Simulation summary

We ran MACE-MPA-0 (machine-learned potential) on rhombohedral Ba2AuP (space group R-3m) (remark: without LO-TO splitting) and found that its maximum zone-center phonon frequency (no LO-TO splitting) is 176 cm⁻¹. We ran PET-OMAD-S (machine-learned potential) on monoclinic Ga8Al3 (space group C2/m) (remark: doubtful: it relaxed to a cell whose proportions differ from the given one's by over 8%; without LO-TO splitting) and found that its maximum zone-center phonon frequency (no LO-TO splitting) is 205 cm⁻¹.